First-principles data

Q: What does HSE give for a missing B atom in c-BN (charge -1, spin 1, about Cs symmetry, nucleus: B with 4 N at 1.51 to 1.60 Å, 3.04 Å from the atom with the most spin, mean of 2 alike)?
A: The ¹¹B quadrupolar coupling constant CQ is -0.73 MHz, the asymmetry parameter η is 0.45, the site spin magnetisation (Voronoi-cell integration) is -0.001 electrons, the l = 0 projected spin population in the atom's PAW sphere is -0.002 electrons and the atomic p spin population ρp (PAW sphere) is -0.005 electrons.